{"formula": "CuAl2O4 (copper aluminate)", "sg": "Fd-3m, No. 227", "xc": "r2SCAN", "net magnetic moment [μB/atom]": 0.14}
{"formula": "NiSiV", "sg": "F-43m, No. 216", "case": "+4.5% biaxial strain in the (111) plane, other dimensions held", "xc": "LDA", "net magnetic moment [μB/atom]": 0.32}
{"formula": "AgLiNi3O8Sn", "sg": "R3m, No. 160", "xc": "PBEsol", "net magnetic moment [μB/atom]": 0.13}
{"formula": "As3I3ScV", "sg": "Pm, No. 6", "case": "-2.4% biaxial strain in the (001) plane", "xc": "PBE+D3(BJ)", "net magnetic moment [μB/atom]": 0.28}
{"formula": "LiCrSi2O6", "sg": "C2/c", "case": "spins ferromagnetic", "xc": "HSE06", "net magnetic moment [μB/atom]": 0.30}
{"formula": "Co8NbTa2Ti", "sg": "R3m, No. 160", "case": "+1.6% uniaxial strain along [0001]", "xc": "r2SCAN+rVV10", "net magnetic moment [μB/atom]": 0.92}
{"formula": "ReSe4Sn", "sg": "P-3m1, No. 164", "case": "at 0.5 GPa", "xc": "LDA", "net magnetic moment [μB/atom]": 0.14}
{"formula": "CrCuTe2", "sg": "P-4m2, No. 115", "case": "+2% uniaxial strain along [100], other dimensions held", "xc": "LDA", "net magnetic moment [μB/atom]": 0.75}
{"formula": "CoMoS2Se2", "case": "nanosheet, -3% uniaxial strain in its plane, at right angles to a shortest lattice vector", "xc": "PBEsol", "net magnetic moment [μB/atom]": 0.16}
{"formula": "AlCo2Ru", "sg": "Fm-3m, No. 225", "xc": "PBEsol", "net magnetic moment [μB/atom]": 1.01}
{"formula": "Fe3NiPdPt", "sg": "Pmm2, No. 25", "xc": "revPBE", "net magnetic moment [μB/atom]": 1.66}
{"formula": "ScTe10V", "case": "nanosheet", "xc": "PBE", "net magnetic moment [μB/atom]": 0.06}
{"formula": "AlGeV6", "sg": "Pm-3, No. 200", "xc": "PBEsol", "net magnetic moment [μB/atom]": 0.14}
{"formula": "NiAs-type chromium monotelluride", "sg": "P63/mmc, No. 194", "xc": "PBE", "net magnetic moment [μB/atom]": 1.92, "experimental value": "saturation moment per atom 1.25 μB (0 K)"}
{"formula": "Cu2NiTi3S8", "sg": "R-3m", "case": "+1.6% biaxial strain in the (0001) plane", "xc": "LDA", "net magnetic moment [μB/atom]": 0.00}
{"formula": "CCo2O", "sg": "P-6m2, No. 187", "xc": "PBEsol+U", "net magnetic moment [μB/atom]": 0.89}